Within r²SCAN+rVV10, a shorted FeCAP made of (001)-oriented Pca21 Hf0.5Zr0.5O2 and (111)-oriented, titanium-terminated TiN electrodes (8 cation planes thick, ordered alloy, rock-salt TiN strained to fit the film, abrupt single-domain model, polarization counted from cubic fluorite, polarized from bottom to top, with one added O atom between cation planes 5 and 6 from the bottom, one per 79 Å², neutral cell, planes counted from the interface that the polarization points away from) (remark: not checked against measurements; the added atom left the layer that it was put in; the film became distorted at an interface) is found to have an out-of-plane polar cation–anion displacement in cation layer 2 of 0.26 Å, an out-of-plane polar cation–anion displacement in cation layer 3 of 0.27 Å, an out-of-plane polar cation–anion displacement in cation layer 4 of 0.28 Å, an out-of-plane polar cation–anion displacement in cation layer 5 of 0.28 Å, an out-of-plane polar cation–anion displacement in cation layer 6 of 0.28 Å and an out-of-plane polar cation–anion displacement in cation layer 7 of 0.17 Å.

Within PBEsol, the (001) facet of FeNi (space group No. 123) (L1₀, 17.7 Å slab with Ni-terminated and Fe-terminated faces (1×1, relaxed), cut at d = 1.77 Å, outermost Fe atom on the Fe side) is found to have a z − z_bulk (z along the outward surface normal) of -0.01 Å, a lateral displacement relative to the bulk-terminated position of 0.00 Å, a Bader charge of 0.12 e, a shortest Fe-Ni interatomic distance of 2.465 Å and a local magnetic moment of 2.71 μB.

Within harmonic transition-state theory on optB88-vdW//rev-vdW-DF2, the reaction Hf(CH2)(CH3)Cp2* → Hf(CH3)Cp2* + CH2* on Si-terminated HfSi(210) (axes b < c < a) (remark: the same calculation in rev-vdW-DF2 missed its lab check on barriers) is found to have a base-10 logarithm of the forward reaction rate constant in s⁻¹ at 200 °C of 3.7, a base-10 logarithm of the forward reaction rate constant in s⁻¹ at 300 °C of 5.4, a base-10 logarithm of the forward reaction rate constant in s⁻¹ at 400 °C of 6.6 and a log10 of the reverse rate constant in s⁻¹ at 300 °C, per site at unit coverages of 3.8.

BAs (F-43m) with 3.12% of the B atoms replaced by Mg (1.1×10²¹ cm⁻³) (periodic doping, neutral charge state, lattice vectors held at pristine r2SCAN values, -43m symmetry at the dopant) was studied in r²SCAN (remark: not checked against measurements), where its average distance from Mg to its nearest neighbors equals 2.343 Å, its displacement of the Mg atom from its ideal lattice site equals 0.00 Å and its mean nearest-neighbour distance at the substitution site in the pristine host equals 2.072 Å.